At the r2SCAN+D3(BJ)-ATM level, a neutral Cu antisite on the Sn site (CuSn) in CuSn2GaO4 [C2/m] (32-atom cell) shows a total spin magnetic moment of the cell of 1 μB and a highest spin moment of any atom of 0.577 μB.